Simulation summary

La2(SeO3)3 (Pnma), temperature: 300 by Boltzmann equation in PET-MAD, on a structure that the potential relaxed and DFT didn't => relative coherence contribution to the lattice thermal conductivity at 300 K (BTE, machine-learned potential) 33.21 %, 4ph share of the total scattering rate of heat-carrying phonons at 300 K (phonon BTE with an ML potential) 13.8 %, κ-weighted median phonon MFP (MLIP, BTE, 300 K) 7.2 nm, a-axis lattice thermal conductivity at 300 K (BTE, machine-learned potential) 0.78 W/(m K), MLIP-BTE κl ∥ b at 300 K 0.83 W/(m K), κL along c at 300 K (MLIP-BTE) 1.42 W/(m K)
Be2PdS3 (P42/mmc), temperature: 300 by Boltzmann equation in PET-MAD, on a structure that the potential relaxed and DFT didn't => relative coherence contribution to the lattice thermal conductivity at 300 K (BTE, machine-learned potential) 0.45 %, 4ph share of the total scattering rate of heat-carrying phonons at 300 K (phonon BTE with an ML potential) 4.4 %, κ-weighted median phonon MFP (MLIP, BTE, 300 K) 114.4 nm, a-axis lattice thermal conductivity at 300 K (BTE, machine-learned potential) 58.75 W/(m K), MLIP-BTE κl ∥ b at 300 K 58.75 W/(m K), κL along c at 300 K (MLIP-BTE) 16.17 W/(m K)
BaMg2Ga2N4 (C2/m), temperature: 300 by Boltzmann equation in PET-MAD, on a structure that the potential relaxed and DFT didn't => relative coherence contribution to the lattice thermal conductivity at 300 K (BTE, machine-learned potential) 3.00 %, 4ph share of the total scattering rate of heat-carrying phonons at 300 K (phonon BTE with an ML potential) 7.0 %, κ-weighted median phonon MFP (MLIP, BTE, 300 K) 46.0 nm, a-axis lattice thermal conductivity at 300 K (BTE, machine-learned potential) 6.95 W/(m K), MLIP-BTE κl ∥ b at 300 K 11.36 W/(m K), κL along c at 300 K (MLIP-BTE) 5.91 W/(m K)
Ba2MnWO6 (Fm-3m), temperature: 300, grain: 50 by Boltzmann equation in PET-OMat, on a structure that the potential relaxed and DFT didn't => relative coherence contribution to the lattice thermal conductivity at 300 K (BTE, machine-learned potential) 5.77 %, 4ph share of the total scattering rate of heat-carrying phonons at 300 K (phonon BTE with an ML potential) 15.5 %, κ-weighted median phonon MFP (MLIP, BTE, 300 K) 19.0 nm, a-axis lattice thermal conductivity at 300 K (BTE, machine-learned potential) 4.31 W/(m K), MLIP-BTE κl ∥ b at 300 K 4.31 W/(m K), κL along c at 300 K (MLIP-BTE) 4.31 W/(m K)
YBeAlO4 (No. 62), temperature: 300 by Boltzmann equation in PET-MAD, on a structure that the potential relaxed and DFT didn't => relative coherence contribution to the lattice thermal conductivity at 300 K (BTE, machine-learned potential) 6.67 %, 4ph share of the total scattering rate of heat-carrying phonons at 300 K (phonon BTE with an ML potential) 3.9 %, κ-weighted median phonon MFP (MLIP, BTE, 300 K) 41.9 nm, a-axis lattice thermal conductivity at 300 K (BTE, machine-learned potential) 9.19 W/(m K), MLIP-BTE κl ∥ b at 300 K 7.75 W/(m K), κL along c at 300 K (MLIP-BTE) 8.69 W/(m K)
Tl2Ga2Si3O10 (No. 43), temperature: 300 by Boltzmann equation in PET-MAD, on a structure that the potential relaxed and DFT didn't => relative coherence contribution to the lattice thermal conductivity at 300 K (BTE, machine-learned potential) 61.12 %, 4ph share of the total scattering rate of heat-carrying phonons at 300 K (phonon BTE with an ML potential) 20.0 %, κ-weighted median phonon MFP (MLIP, BTE, 300 K) 1.1 nm, a-axis lattice thermal conductivity at 300 K (BTE, machine-learned potential) 0.44 W/(m K), MLIP-BTE κl ∥ b at 300 K 0.69 W/(m K), κL along c at 300 K (MLIP-BTE) 0.84 W/(m K)
Ca2HfBe2As4 (No. 166), temperature: 300 by Boltzmann equation in PET-MAD, on a structure that the potential relaxed and DFT didn't => relative coherence contribution to the lattice thermal conductivity at 300 K (BTE, machine-learned potential) 2.16 %, 4ph share of the total scattering rate of heat-carrying phonons at 300 K (phonon BTE with an ML potential) 10.8 %, κ-weighted median phonon MFP (MLIP, BTE, 300 K) 24.0 nm, a-axis lattice thermal conductivity at 300 K (BTE, machine-learned potential) 8.76 W/(m K), MLIP-BTE κl ∥ b at 300 K 8.76 W/(m K), κL along c at 300 K (MLIP-BTE) 3.05 W/(m K)
TiAgIn (No. 216), temperature: 300 by Boltzmann equation in PET-MAD, on a structure that the potential relaxed and DFT didn't => relative coherence contribution to the lattice thermal conductivity at 300 K (BTE, machine-learned potential) 2.00 %, 4ph share of the total scattering rate of heat-carrying phonons at 300 K (phonon BTE with an ML potential) 15.0 %, κ-weighted median phonon MFP (MLIP, BTE, 300 K) 74.7 nm, a-axis lattice thermal conductivity at 300 K (BTE, machine-learned potential) 6.08 W/(m K), MLIP-BTE κl ∥ b at 300 K 6.08 W/(m K), κL along c at 300 K (MLIP-BTE) 6.08 W/(m K)